Calculated properties

GaAl (space group C2/m)
functional: PBE
remark: doubtful: the k-mesh, or the interpolation on it, may be too coarse
density of states within about 0.2 eV of the Fermi level: 0.380 states/eV per atom

B2 ScRu, +3% biaxial strain in the (111) plane
functional: LDA
density of states within about 0.2 eV of the Fermi level: 0.928 states/eV per atom
mean Fermi velocity: 4.999 10⁵ m/s
energy relative to the unstrained cell: 19.59 meV/atom
mean in-plane stress, positive in tension: 6.347 GPa

orthorhombic As1 Ta1 Te4 (space group Cmmm), at 0.5 GPa
functional: PBE
density of states within about 0.2 eV of the Fermi level: 0.401 states/eV per atom

SiC (space group Pmma)
functional: r2SCAN
density of states within about 0.2 eV of the Fermi level: 0.193 states/eV per atom
mean Fermi velocity: 8.357 10⁵ m/s

CoPtNi2Si4 (space group Pm), -1% uniaxial strain along [001]
functional: PBEsol
density of states within about 0.2 eV of the Fermi level: 0.274 states/eV per atom
energy relative to the unstrained cell: 0.750 meV/atom
uniaxial stress, positive in tension: -1.849 GPa

monoclinic Mo2 S2 Sb1 (space group P21/m), -1% biaxial strain in the (001) plane
functional: PBEsol
density of states within about 0.2 eV of the Fermi level: 0.326 states/eV per atom
energy relative to the unstrained cell: 2.433 meV/atom
mean in-plane stress, positive in tension: -1.964 GPa

orthorhombic O4 Ta1 Ti1 (space group Cmmm), -1.5% biaxial strain in the (100) plane
functional: PBE
density of states within about 0.2 eV of the Fermi level: 0.507 states/eV per atom
spin polarisation near the Fermi level: 50.45 %
largest spin moment on one atom: 0.459 μB
energy relative to the unstrained cell: 8.769 meV/atom
mean in-plane stress, positive in tension: -8.058 GPa

tetragonal Au1 Zr2 (space group I4/mmm)
functional: LDA
density of states within about 0.2 eV of the Fermi level: 0.551 states/eV per atom
mean Fermi velocity: 4.198 10⁵ m/s

orthorhombic Al1 As1 B1 Sb1 (space group Pmm2)
functional: PBEsol+SOC
remark: doubtful
density of states within about 0.2 eV of the Fermi level: 0.067 states/eV per atom

tetragonal Ge1 Sn1 (space group I-4m2), at 4 GPa
functional: LDA
density of states within about 0.2 eV of the Fermi level: 0.396 states/eV per atom
mean Fermi velocity: 13.29 10⁵ m/s

tetragonal Nb1 O4 V1 (space group I-4m2)
functional: r2SCAN
density of states within about 0.2 eV of the Fermi level: 0.276 states/eV per atom
spin polarisation near the Fermi level: 83.73 %
largest spin moment on one atom: 1.785 μB

WTaSiN (space group Pmm2)
functional: revPBE
density of states within about 0.2 eV of the Fermi level: 0.390 states/eV per atom
mean Fermi velocity: 4.500 10⁵ m/s

MoVP2F2 (space group P-6m2)
functional: r2SCAN+rVV10
density of states within about 0.2 eV of the Fermi level: 0.711 states/eV per atom
spin polarisation near the Fermi level: 46.62 %
largest spin moment on one atom: 0.474 μB

orthorhombic Sn2 Zr1 (space group Fddd)
functional: rSCAN
density of states within about 0.2 eV of the Fermi level: 0.345 states/eV per atom

cubic In3 Na1 (space group Pm-3m)
functional: PBE
remark: doubtful: the k-mesh, or the interpolation on it, may be too coarse
density of states within about 0.2 eV of the Fermi level: 0.498 states/eV per atom

orthorhombic NiGe, -1.2% biaxial strain in the (001) plane
functional: PBEsol
density of states within about 0.2 eV of the Fermi level: 0.322 states/eV per atom
energy relative to the unstrained cell: 2.528 meV/atom
mean in-plane stress, positive in tension: -2.598 GPa

orthorhombic Mo1 W1 (space group Cmmm), -1% biaxial strain in the (001) plane
functional: LDA
remark: doubtful: the k-mesh, or the interpolation on it, may be too coarse
density of states within about 0.2 eV of the Fermi level: 0.570 states/eV per atom

C15 MgZn2
functional: PBE
density of states within about 0.2 eV of the Fermi level: 0.229 states/eV per atom

trigonal Ge2 Ir2 Ni1 Si1 (space group P3m1)
functional: PBE
density of states within about 0.2 eV of the Fermi level: 0.548 states/eV per atom

tetragonal Ba2 Nb1 O6 Ti1 (space group P4/mmm), -1% biaxial strain in the (110) plane
functional: PBEsol
density of states within about 0.2 eV of the Fermi level: 0.197 states/eV per atom
energy relative to the unstrained cell: 3.129 meV/atom
mean in-plane stress, positive in tension: -3.670 GPa

MoFeB8 (space group C2/m)
functional: revPBE
density of states within about 0.2 eV of the Fermi level: 0.100 states/eV per atom

orthorhombic Ge1 Pt3 S4 (space group Pmmm)
functional: LDA
density of states within about 0.2 eV of the Fermi level: 0.198 states/eV per atom

orthorhombic Co2 Ru2 Ta1 Ti1 (space group Imm2), -3% biaxial strain in the (010) plane
functional: PBEsol
density of states within about 0.2 eV of the Fermi level: 1.186 states/eV per atom
energy relative to the unstrained cell: 34.65 meV/atom
mean in-plane stress, positive in tension: -13.85 GPa

hexagonal Ga1 Sb1 Ti6 (space group P-6m2), at 2.5 GPa
functional: r2SCAN+rVV10
density of states within about 0.2 eV of the Fermi level: 0.921 states/eV per atom